Q: What does rev-vdW-DF2 give for Cu(acac)2 adsorbed on Al-terminated θ-CuAl2(001) precovered with 3.8 CH3 per nm² (1.83 nm² cell, acac: acetylacetonate) (remark: the surface itself rearranges; it may split as it lands; the search may have missed a lower arrangement of the layer)?
A: The maximum Cu–O bond distance in the adsorbate is 2.15 angstrom.